First-principles data

- In2Ir in Fddd, orthorhombic, (001)-plane biaxial strain: +3%: DFT (r2SCAN) calculated band gap Eg 0.0 eV
- AlMo5Nb6 in Immm, orthorhombic: PET-OMat-S (machine-learned potential) bulk modulus K 197 GPa
- Bi3SbTe6 in R3m, rhombohedral, in the Bi3AsTe6 lattice: hybrid DFT (HSE06) calculated minimum direct band gap 0.649 eV
- AlYCO in R-3m, rhombohedral, -2.4% uniaxial strain parallel to [11-20]: DFT (PBEsol) average electron effective mass 0.36 m_e
- Nb3TeI7 in P3m1, trigonal: PBEsol+DMFT largest screened d-shell local moment in the paramagnetic phase 0.086 μ_B, max. d-shell μ_inst 1.687 μ_B
- M'-type TaLuO4: DFT (r2SCAN) directionally averaged hole effective mass (harmonic mean) 2.019 m_e
- Pb2PtLaSi in I4mm, tetragonal: DFT (PBEsol) V/N 24 Å3/atom
- ZnSnPbSe3 in I4mm, tetragonal: r2SCAN+rVV10 (remark: doubtful: the average over energy may be far from the value at the Fermi level itself, and can even change the other way) near-Fermi-level density of states (DOS, window half-width ≈ 0.2 eV) 0.096 states/eV per atom
- CaO2 in I4/mmm, tetragonal, at 12 gigapascals: hybrid DFT (HSE06) calculated band gap Eg 4.8 eV
- Bi4Pt4Zr2Hf in I-42m, tetragonal, applied [100]–[001] shear of +1.12%: hybrid DFT (HSE06) mean NN distance 2.732 Å, shortest Zr nearest-neighbour distance 2.748 Å, first-shell Zr bond distance (max.) 2.762 Å
- Rh5Hf in Cmmm, orthorhombic, at 4 gigapascals: DFT (PBEsol) V/N 14 Å3/atom
- Mo2VTi2 in R-3m, rhombohedral, at 4 gigapascals: DFT (r2SCAN) near-Fermi-level density of states (DOS, window half-width ≈ 0.2 eV) 1.212 states/eV per atom
- Zn8Pd in I4/mmm, tetragonal: MACE-MPA-0 (machine-learned potential) elastic constant C44 26.05 GPa, polycrystalline Poisson's ratio ν (Hill average) 0.369, polycrystalline longitudinal sound velocity 3.742 km/s, shear sound speed (polycrystalline) 1.704 km/s, Debye temperature from elastic constants 234.0 K
- Ir3RuO8 in Immm, orthorhombic, (100)-plane biaxial strain: -3%: DFT (PBEsol) V/N 10 Å3/atom
- RuK2F6 in P-3m1, trigonal: optB88-vdW+SOC net magnetic moment μ 0.2 Bohr magnetons per atom
- CaSrP4 in C2, monoclinic, at 3 gigapascals: DFT (r2SCAN) V/N 21 Å3/atom
- MoNb3N2 in P3m1, trigonal: hybrid DFT (HSE06) elastic constant C33 443.9 GPa, elastic constant C44 92.16 GPa, polycrystalline Poisson's ratio ν (Hill average) 0.311, polycrystalline longitudinal sound velocity 7.042 km/s, shear sound speed (polycrystalline) 3.687 km/s, Debye temperature from elastic constants 520.5 K
- Pb3SnIn2Fe6 in Imm2, orthorhombic, at 9 gigapascals: hybrid DFT (HSE06) (remark: not the ground state) calculated band gap Eg 0.0 eV
- TlGeS3 in P-31m, trigonal: DFT-LDA E_f -0.3 eV/atom
- Mn3Ge in P6_3/mmc, hexagonal: hybrid DFT (HSE06) net magnetic moment μ 2.5 Bohr magnetons per atom; vs expt.: Mn3Ge (D0_22, I4/mmm): saturation moment per atom 0.23 μB (298 K, composition Mn3.4Ge)
- SnSbF5 in P1, triclinic: vdW-DF-C09 (remark: doubtful: it includes the strain energy of another functional's geometry) E_f -2.3 eV/atom
- MnCo4Ge6 in I-42m: DFT (PBEsol) (remark: without LO-TO splitting) highest-frequency Γ mode without LO–TO splitting 351 cm-1
- Sr4AuAg3 in Pmm2: SevenNet-0 (machine-learned potential) E_f -0.4 eV/atom
- C6H6N2O5 in P2_1/c, monoclinic, at 4 gigapascals: HSE06+D3 first-shell N bond distance (max.) 1.270 Å, relative volume change -15.38 %